Calculated properties

CCSD(T)//ωB97X-D3(BJ) predicts that the insertion reaction SiH2I2 + SiHCl → SiH2ClSiHI2 in the gas phase has a ΔHr(T = 298 K) of -192.6 kJ mol⁻¹.
CCSD(T)//ωB97X-D3(BJ) predicts that the vapor-phase conversion of In(CH3)3 and TiCl4 into In(CH3)2Cl and Ti(CH3)Cl3 by exchange of ligands (remark: not checked against measurements) has a ΔHr(T = 298 K) of -4.2 kJ mol⁻¹.
ωB97M-V//ωB97X-D3(BJ) predicts that the vapor-phase conversion of GeCl4 and SiF4 into GeCl3F and SiClF3 by exchange of ligands (remark: not checked against measurements) has a ΔHr(T = 298 K) of 57.4 kJ mol⁻¹, a ΔrG(100 °C, 1 bar) of 48.2 kJ mol⁻¹, a ΔrG(200 °C, 1 bar) of 45.6 kJ mol⁻¹, a ΔrG(300 °C, 1 bar) of 42.9 kJ mol⁻¹ and a ΔrG(400 °C, 1 bar) of 40.3 kJ mol⁻¹.
r²SCAN-D4//ωB97X-D3(BJ) gives the abstraction Al(C2H5)3(g) + F(g) → Al(C2H4)(C2H5)2(g) + HF(g) a ΔHr(T = 298 K) of -215.4 kJ mol⁻¹.
r²SCAN-D4//ωB97X-D3(BJ) predicts that the gas-phase reaction HfCl3F + HF → HfCl2F2 + HCl (remark: the same calculation in ωB97M-V missed its lab check on transition metals' reaction enthalpies) has a ΔHr(T = 298 K) of -25.7 kJ mol⁻¹.
ωB97M-V//ωB97X-D3(BJ) predicts that the vapor-phase conversion of PtF6 and SiH2I2 into PtF5I and SiH2FI by exchange of ligands (remark: not checked against measurements; strong spin-orbit coupling is left out) has a ΔHr(T = 298 K) of -275.5 kJ mol⁻¹, a ΔrG(100 °C, 1 bar) of -285.6 kJ mol⁻¹, a ΔrG(200 °C, 1 bar) of -288.1 kJ mol⁻¹, a ΔrG(300 °C, 1 bar) of -290.6 kJ mol⁻¹ and a ΔrG(400 °C, 1 bar) of -293.0 kJ mol⁻¹.
PBE0-D3(BJ)//ωB97X-D3(BJ) predicts that the gas-phase reaction Mo(N(CH3)2)4 + Si(OH)(NH2)3 → Mo(OSi(NH2)3)(N(CH3)2)3 + HN(CH3)2 (second reactant: a molecular model of a silanol on nitride; surface modeled: silicon nitride) (remark: not checked against measurements; the new group bends back onto the metal, which a surface may not allow) has a ΔHr(T = 298 K) of -32.6 kJ mol⁻¹.
PW6B95-D3(BJ)//ωB97X-D3(BJ) gives the vapor-phase conversion of MoH(O)2Cl and AlH3 into MoH2(O)2 and AlH2Cl by exchange of ligands (remark: not checked against measurements) a ΔHr(T = 298 K) of -10.6 kJ mol⁻¹.
PW6B95-D3(BJ)//ωB97X-D3(BJ) predicts that the protolytic ligand substitution of HfF4(g) with (CH3)2NNH2(g) that produces Hf(CH3N(CH3)NH)F3(g) and releases HF(g) (remark: the same calculation in ωB97M-V missed its lab check on transition metals' reaction enthalpies) has a ΔHr(T = 298 K) of 48.7 kJ mol⁻¹.
PBE0-D3(BJ)//ωB97X-D3(BJ) gives the vapor-phase conversion of Sn(CH3)4 and OH into Sn(CH2)(CH3)3 and H2O by an abstraction mechanism a ΔHr(T = 298 K) of -61.7 kJ mol⁻¹.
r²SCAN-D4//ωB97X-D3(BJ) gives the reaction of gaseous SiH(N(CH3)2)3 with Si2H6 to give SiH2(N(CH3)2)2 and CH3N(CH3)SiH2SiH3 (remark: not checked against measurements) a ΔHr(T = 298 K) of 32.4 kJ mol⁻¹.
ωB97M-V//ωB97X-D3(BJ) predicts that the gas-phase reaction SiF3CH3 + HF → SiF4 + CH4 has a ΔHr(T = 298 K) of -125.2 kJ mol⁻¹, a ΔrG(100 °C, 1 bar) of -118.3 kJ mol⁻¹, a ΔrG(200 °C, 1 bar) of -116.2 kJ mol⁻¹, a ΔrG(300 °C, 1 bar) of -113.8 kJ mol⁻¹ and a ΔrG(400 °C, 1 bar) of -111.3 kJ mol⁻¹.